Formula & Symmetry & Case & Functional & Result & observed \\
\hline
HfTiO$_{4}$ & #29 & - & DFT-r2SCAN & density 7.45 g/cm³; energy above competing phases 20 meV/atom; cohesive energy 7.28 eV/atom & HfTiO4 (Pbcn): density 7.21 g/cm³ \\
Y3Ag3Bi4 & P3m1 & no spin & r2SCAN+rVV10 & density 8.47 g/cm³; cohesive energy 3.79 eV/atom; states at Fermi level 0.147 per eV per atom & - \\
DyHS & #194 & - & r2SCAN+rVV10 & density 7.29 g/cm³; energy above competing phases 6 meV/atom & - \\
Sr$_{6}$CaY$_{2}$O$_{9}$ & #162 & - & r2SCAN+rVV10 & density 5.23 g/cm³; energy above competing phases 81 meV/atom; cohesive energy 5.75 eV/atom; states at Fermi level 0.18 per eV per atom & - \\
ZnNi$_{2}$O$_{4}$ & #141 & - & r2SCAN+U & density 5.93 g/cm³; energy above competing phases -17 meV/atom & - \\
CdSiO$_{3}$ & #15 & - & DFT-r2SCAN & density 5.13 g/cm³; energy above competing phases 21 meV/atom; cohesive energy 5.20 eV/atom & CdSiO3 (orthorhombic): density 4.93 g/cm³ (298 K) \\
Li$_{2}$MgHgP$_{2}$ & #122 & - & DFT-r2SCAN & density 4.52 g/cm³; energy above competing phases 32 meV/atom; cohesive energy 2.64 eV/atom & - \\
Ba2AgAsTe & P6_3/mmc, no. 194 & - & r2SCAN+rVV10 & density 5.87 g/cm³; energy above competing phases 21 meV/atom; cohesive energy 4.03 eV/atom & - \\
Ir3Ga4Ge3 & Im-3m & - & DFT-r2SCAN & density 10.65 g/cm³; cohesive energy 4.72 eV/atom; states at Fermi level 0.42 per eV per atom & - \\
CuFeTeSe & #25 & - & DFT-r2SCAN & density 5.75 g/cm³; energy above competing phases 65 meV/atom; cohesive energy 3.55 eV/atom & - \\
GeAs2Te4 & R-3m & - & r2SCAN+D4 & density 6.30 g/cm³; energy above competing phases 27 meV/atom & density 6.26 g/cm³ (trigonal, X-ray density) \\
La$_{2}$SnS$_{4}$ & #122 & - & r2SCAN+rVV10 & density 5.24 g/cm³; cohesive energy 5.38 eV/atom & - \\
Mn$_{2}$HF$_{3}$ & #63 & - & r2SCAN+U & density 3.76 g/cm³ & - \\
BaNiO3 & P63cm, hexagonal & - & DFT (LDA) & density 6.46 g/cm³; energy above competing phases -118 meV/atom & - \\
Pt$_{3}$AsTe & #166 & - & r2SCAN+D4 & density 13.43 g/cm³; energy above competing phases 59 meV/atom; states at Fermi level 0.32 per eV per atom & - \\
PtSnSe & #29 & - & DFT-r2SCAN & density 10.35 g/cm³; energy above competing phases -99 meV/atom; cohesive energy 4.46 eV/atom & - \\